First-principles data

| Compound | Space group | Case | Functional | Remark | Formation enthalpy [eV] |
|---|---|---|---|---|---|
| Ti3Rh5 | Pbam | point defect Va_Rh (q = 0), site 4h at 0.19 0.11 0.5, Rh-rich | r²SCAN | - | 2.0 |
| Ti2Si | I4/mcm | point defect Va_Si (q = 0), Si-rich | r²SCAN | - | 3.5 |
| Nb5Se4 | I4/m | point defect Va_Nb (q = 0), site 8h at 0.3 0.37 0, Nb-rich | r²SCAN | - | 0.1 |
| silver tetrathioarsenate | Pmn21 | point defect Va_S (q = 0), site 2a at 0 0.81 0.15, S-rich | r²SCAN | - | 0.6 |
| α-zinc(II) sulfate | - | point defect Va_O (q = 0), site 8d at 0.12 0.07 0.33, O-rich | r²SCAN | - | 2.8 |
| YMn2SiN | Cmcm | point defect Va_N (q = 0), N-rich | r²SCAN | - | 3.3 |
| kagome Fe3Sn2 | R-3m | neutral Sn vacancy, site 6c at 0 0 0.33, Sn-rich | r²SCAN | - | 2.0 |
| Ca10Al6Ge9 | R-3m | neutral Al vacancy, site 18h at 0.07 0.93 0.64, Al-rich | r²SCAN | - | 1.1 |
| Ti5C4N | Immm | point defect Va_C (q = 0), site 4j at 0.5 0 0.1, C-rich | r²SCAN | - | 0.7 |
| NiPdSi2 | P21/m | neutral Si vacancy, site 2e at 0.16 0.25 0.92, Si-rich | r²SCAN | - | 1.1 |
| Ba3SrTi4O12 | I4mm | point defect Va_Ba (q = 0), site 2a at 0 0 0, Ba-rich | r²SCAN | - | 9.3 |
| Ta2S3 | P6322 | point defect Va_S (q = 0), S-rich | r²SCAN | - | 4.2 |
| TaPt3 | Pmmn | point defect Va_Ta (q = 0), Ta-rich | r²SCAN | - | 4.0 |
| Ge7Si25 | P1 | point defect Va_Si (q = 0), site 1a at 0.5 0.5 0.25, Si-rich | r²SCAN | ends as Ge on Si's site beside a vacancy of Ge | 3.3 |
| C20H12CuN2O4 | C2/c | point defect Va_N (q = 0), N-rich | r2SCAN+rVV10 | - | 2.1 |
| CrCoP | Pnma | point defect Va_P (q = 0), P-rich | r²SCAN | - | 3.6 |
| GaAl4Sb5 | Imm2 | neutral Ga vacancy, Ga-rich | r2SCAN+rVV10 | - | 2.9 |
| Sr7Nb6O21 | R-3 | point defect Va_O (q = 0), site 18f at 0.0 0.44 0.14, O-rich | r²SCAN | - | 5.9 |
| ordered TiGe1.5Si0.5 | C2221 | point defect Va_Si (q = 0), Si-rich | r²SCAN | - | 1.7 |
| YAsSe | Pnma | point defect Va_As (q = 0), As-rich | r²SCAN | - | 1.3 |
| CaRhSn2 | Cmcm | point defect Va_Ca (q = 0), Ca-rich | r²SCAN | - | 2.6 |
| CuAlSeS | I212121 | point defect Va_Cu (q = 0), Cu-rich | r²SCAN | - | 0.5 |
| TiS | P-6m2 | neutral Ti vacancy, Ti-rich | r²SCAN | - | 2.9 |
| CrP4 | C2/c | neutral P vacancy, site 8f at 0.23 0.27 0.81, P-rich | r²SCAN | - | 1.9 |
| smirnite (Bi2O2(TeO3)) | - | point defect Va_Te (q = 0), Te-rich | r2SCAN+rVV10 | - | 5.2 |
| Ti4VPd | C2/m | point defect Va_V (q = 0), V-rich | r²SCAN | - | 1.7 |
| CsAuO | I4/mmm | point defect Va_O (q = 0), O-rich | r2SCAN+rVV10 | - | 2.7 |
| Ba5ScTi4O15 | Cm | point defect Va_Ba (q = 0), site 2a at 0 0 0, Ba-rich | r²SCAN | - | 9.2 |
| Cs2HgF4 | I4/mmm | point defect Va_Cs (q = 0), Cs-rich | r²SCAN | - | 5.3 |
| Sr3Rh4Sn13 | Pm-3n | point defect Va_Sr (q = 0), Sr-rich | r²SCAN | - | 2.9 |
| Ca6HfO8 | Fm-3m | point defect Va_Hf (q = 0), Hf-rich | r²SCAN | - | 16.5 |
| Zr4Ta2C5 | C2/m | point defect Va_C (q = 0), site 4h at 0 0.16 0.5, C-rich | r²SCAN | - | 2.0 |